We ran HSE06 on Hf6Co4Cu5Au (Amm2) and found that its calculated band gap is 0.00 eV.
When Sc<sub>2</sub>S<sub>2</sub>Te (Immm, no. 71) (ε<sub>biax</sub> = -1.5% in the (001) plane) is calculated with optB88-vdW, the calculated band gap is 0.78 eV.
We ran mBJ on RaSb2O6 (P-31m) (+3% biaxial strain in the (0001) plane, other dimensions held) and found that its calculated band gap is 4.04 eV.
We ran PBE0 on Cd3Zn2Se3Te2 (Cm) and found that its calculated band gap is 1.93 eV.
When HfIrPd (Cmcm, no. 63) is calculated with PBEsol+DMFT, the calculated band gap is 0.00 eV.
When C<sub>10</sub>H<sub>14</sub>O<sub>4</sub>Pt (P-1, no. 2) (ε<sub>biax</sub> = -1% in the (001) plane) is calculated with rVV10, the calculated band gap is 2.21 eV.
We ran r²SCAN on MgZr4N5 (Immm) (-1.5% biaxial strain in the (001) plane) and found that its calculated band gap is 0.00 eV.
When KYNb2O6 (I-42m) is calculated with r²SCAN, the calculated band gap is 0.00 eV.
We ran HSE06+D3(BJ) on PtSn2Nb2S10 (P-3m1) (at 6 GPa) and found that its calculated band gap is 0.00 eV.
When CO<sub>2</sub> (P4<sub>2</sub>/mnm, no. 136) (P = 4 GPa) is calculated with HISS, the calculated band gap is 9.56 eV.
When Sr<sub>2</sub>OsBiO<sub>6</sub> (R-3, no. 148) (using the Ba<sub>2</sub>OsBiO<sub>6</sub> cell parameters) is calculated with TASK, the calculated band gap is 1.29 eV.
When C<sub>10</sub>H<sub>4</sub>F<sub>3</sub>NO<sub>2</sub>S (P2<sub>1</sub>/c, no. 14) is calculated with rVV10, the calculated band gap is 2.68 eV.